LaOsTcO₆ in P-31c was studied in r²SCAN, where its density ρ equals 7.05 g cm⁻³, its energy relative to competing phases equals 15 meV per atom and its energy of cohesion equals 6.01 eV/atom.
potassium hexachloroniobate(V) in P-6c2 was studied in r²SCAN+rVV10, where its atomic volume equals 30.2 Å^3/atom.
Within r²SCAN+rVV10, Ni₂GeF₈ in C2/m is found to have a magnetic moment of 0.00 μB/atom.
Within GGA-PBE, CuV₃O₇ in C2 is found to have a largest atomic magnetic moment of 1.15 μ_B, a magnetization of 0.18 T, a magnitude of the spin polarisation P at the Fermi energy of 100 % and an E(lowest non-FM order) − E(FM) of 36 meV per magnetic atom.
Within HSE06+D3, vanadium(II) bromide in P-3m1 is found to have a formation energy from the elements of -1.44 eV/atom. As measured, VBr2 (P-3m1) has a formation enthalpy of -365.3 kJ/mol (298 K).
Within r²SCAN, lithium niobate in C2/m is found to have a density ρ of 2.84 g cm⁻³, an energy relative to competing phases of 135 meV per atom and an energy of cohesion of 5.97 eV/atom. In experiments on LiNbO3 (ilmenite, R3c), the density is 4.628 g/cm³ (single crystal).
Within r²SCAN, TiCo₃Be₂ in P-3m1 is found to have a magnetic moment of 0.00 μB/atom.
Within rev-vdW-DF2, Li₂Ba₂LaN₃ in P3m1 (species: BN) is found to have an energy given off on taking up solid BN of 1.16 eV per formula unit of BN and a first-step BN uptake by mass of 5.3 %.
Within r²SCAN, Mn₃CuAl₄ in I4/mmm is found to have an atomic volume of 13.6 Å^3/atom.
MnP-type vanadium arsenide (no spin) was studied in r²SCAN, where its density ρ equals 6.90 g cm⁻³, its energy of cohesion equals 4.34 eV/atom and its DOS at the Fermi level equals 0.407 per eV per atom. Experimentally, VAs (Pnma) has a density of 6.28 g/cm³.
Within HSE, Cs₂Li₃GaO₄ in Ibam is found to have an atomic volume of 14.9 Å^3/atom.
Within GGA-PBE, IrSnBi3Br2 in C2/m is found to have a formation energy from the elements of -0.34 eV/atom.